[DFT-r2SCAN] ε-Lu2S3: high-frequency dielectric constant ε∞ = 5.79, ionic part of the relative permittivity = 9.12, refractive index (RI) = 2.41, double refraction = 0.016, reflectance R (hν < Eg) = 0.170, electronic polarizability = 17.4 Å³ per formula unit
[DFT-r2SCAN] orthorhombic HfNd2S5 (Pnma, no. 62), 600 K: 50% quantile of the κL-weighted phonon frequency distribution for a 100 nm grain size = 51 1/cm, 90% quantile of the κL-weighted phonon frequency distribution for a 100 nm grain size = 128 1/cm
[r²SCAN+rVV10] monoclinic BrInTe (P21/c, no. 14), 300 K: median free path of the heat carriers = 14 nm, κ-weighted median phonon speed = 1.2 km/s, thermal-conductivity-weighted median phonon lifetime = 9.7 ps
[DFT-r2SCAN] monoclinic S6SiZn4 (Cc, no. 9): max. thickness-shear k² = 0.6 %, maximum effective transverse piezoelectric stress constant of a clamped thin film = 0.15 C/m², maximum harvesting FOM (e31,f)²/(ε_0ε_r) = 0.25 GPa
[DFT-r2SCAN] orthorhombic BaCuS3Y (Cmcm, no. 63): specific heat at constant volume at 298 K = 0.362 J g⁻¹ K⁻¹
[DFT-r2SCAN] Zr3AlO (Cmcm): resistivity ρa at T = 300 K = 20 uOhm cm, ρ (I ∥ b) at 300 K = 130 uOhm cm, resistivity ρc at T = 300 K = 50 uOhm cm
[r²SCAN with spin–orbit coupling] tetragonal AgH4MoNS4 (I-4, no. 82), n-type carriers (remark: The undoped crystal's own electrons and holes change the coefficient by 10 μV/K or more up to 10¹⁸ per cm³ at 900 K, and the second set's often at heavier doping and lower temperature too. Those values hang on the gap, and on giving electrons and holes the same relaxation time. r2SCAN usually makes a gap too narrow. HSE06 gives these bands a gap of 2.02 eV): thermoelectric power at 300 K and a carrier density of 1e+18 cm⁻³ = -603 μV K⁻¹, thermoelectric power at 300 K and a carrier density of 1e+19 cm⁻³ = -405 μV K⁻¹, thermoelectric power at 300 K and a carrier density of 1e+20 cm⁻³ = -216 μV K⁻¹, thermoelectric power at 300 K and a carrier density of 1e+21 cm⁻³ = -88 μV K⁻¹
[r²SCAN+rVV10] CuPt-ordered As2GaIn (R3m, no. 160): cell volume per atom = 25.3 Å³ per atom